First-principles data

* defect chalcopyrite CdGa$_{2}$S$_{4}$: r²SCAN, static, by perturbation theory static Kurtz–Perry effective NLO coefficient d$_{KP}$ 13.56 pm/V, maximum static SHG coefficient for parallel polarizations 18.52 pm/V
* BTeO$_{3}$F [No. 146]: r²SCAN, static, by perturbation theory static Kurtz–Perry effective NLO coefficient d$_{KP}$ 1.84 pm/V, maximum static SHG coefficient for parallel polarizations 2.63 pm/V
* RbPbF3 [R3m]: r²SCAN, static, by perturbation theory static Kurtz–Perry effective NLO coefficient d$_{KP}$ 1.69 pm/V, maximum static SHG coefficient for parallel polarizations 3.08 pm/V
* Li$_{2}$B$_{3}$N$_{3}$I$_{2}$ [No. 150]: r²SCAN, static, by perturbation theory static Kurtz–Perry effective NLO coefficient d$_{KP}$ 3.08 pm/V, maximum static SHG coefficient for parallel polarizations 4.46 pm/V